Density: calculated and measured

cubic BaF2 (Fm-3m)
- experiment: 4.89 g/cm³ (fluorite, single crystal)
- experiment: 4.9 g/cm³
- experiment: 4.886 g/cm³ (fluorite, 298 K, X-ray density)
- experiment: 4.83 g/cm³ (cubic, 298 K)
- calculated, r2SCAN: 4.9 g/cm³
- calculated, HSE06: 4.869 g/cm³
- calculated, PBEsol: 4.973 g/cm³

A15 Mo3Al
- experiment: 8.2 g/cm³
- experiment: 8.619 g/cm³ (X-ray)
- calculated, r2SCAN: 8.64 g/cm³
- calculated, PBEsol: 8.777 g/cm³
- calculated, PBE: 8.54 g/cm³

As2S3 (P21/c)
- experiment: 3.43 g/cm³ (monoclinic)
- experiment: 3.4 g/cm³ (orpiment)
- experiment: 3.5 g/cm³ (orpiment)
- experiment: 3.49 g/cm³ (auripigment (orpiment))
- calculated, HSE06+D3: 3.75 g/cm³
- calculated, PBE+D3(BJ): 3.721 g/cm³

Gd2Co17 (R-3m)
- experiment: 8.87 g/cm³ (Th2Zn17 type, single crystal)
- calculated, r2SCAN: 9.1 g/cm³

Na2SbF5 (P212121)
- experiment: 3.541 g/cm³ (orthorhombic, X-ray)
- calculated, r2SCAN: 3.59 g/cm³

NaAgF4 (I4/mcm)
- experiment: 4.23 g/cm³ (KBrF4 type, powder, X-ray density)
- calculated, r2SCAN: 4.35 g/cm³
- calculated, HSE06: 4.14 g/cm³
- calculated, PBE: 3.97 g/cm³

ThSi2 (I41/amd)
- experiment: 7.79 g/cm³ (α, tetragonal, theoretical density)
- experiment: 7.96 g/cm³ (α)
- experiment: 7.9 g/cm³ (tetragonal, 298 K)
- calculated, r2SCAN: 7.77 g/cm³
- calculated, PBE: 7.76 g/cm³
- calculated, PBEsol: 7.99 g/cm³

K2MoO4 (C2/m)
- experiment: 3.105 g/cm³ (monoclinic, X-ray powder diffraction)
- calculated, HSE06: 3.03 g/cm³
- calculated, r2SCAN: 3.12 g/cm³
- calculated, PBE: 2.95 g/cm³

allabogdanite (Fe2P) (Pnma)
- experiment: 6.86 g/cm³ (allabogdanite)
- calculated, r2SCAN: 7.12 g/cm³
- calculated, PBE: 7.29 g/cm³

LuRu4B4 (I41/acd)
- experiment: 10.03 g/cm³ (measured density)
- calculated, r2SCAN: 10.08 g/cm³

D03 PrMg3
- experiment: 3.485 g/cm³ (Fe3Al type, single crystal)
- calculated, r2SCAN+rVV10: 3.5 g/cm³
- calculated, r2SCAN: 3.46 g/cm³
- calculated, PBEsol: 3.586 g/cm³

rock-salt MgSe (Fm-3m)
- experiment: 4.21 g/cm³ (rock salt)
- calculated, LDA: 4.37 g/cm³
- calculated, HSE06: 4.2 g/cm³
- calculated, PBEsol: 4.243 g/cm³

agmantinite (Ag2MnSnS4)
- experiment: 4.574 g/cm³ (agmantinite, orthorhombic, calculated from X-ray cell)
- calculated, HSE06: 4.47 g/cm³
- calculated, r2SCAN: 4.55 g/cm³

tetragonal Mn3Ga
- experiment: 7184 kg/m³, or 7.184 g/cm³ (tetragonal, 300 K, from X-ray cell)
- calculated, PBEsol: 8.064 g/cm³

CoCl2 (R-3m)
- experiment: 3.356 g/cm³ (given as specific gravity)
- experiment: 3.367 g/cm³ (C19)
- experiment: 3.36 g/cm³ (hexagonal, 298 K)
- calculated, PBE: 2.96 g/cm³

CrB4 (Pnnm)
- experiment: 4.25 g/cm³ (orthorhombic)
- calculated, r2SCAN+rVV10: 4.35 g/cm³
- calculated, r2SCAN: 4.34 g/cm³
- calculated, PBEsol: 4.383 g/cm³